DFT results

r²SCAN gives CaRu2O4 [Pnma] a compression modulus of 200 GPa.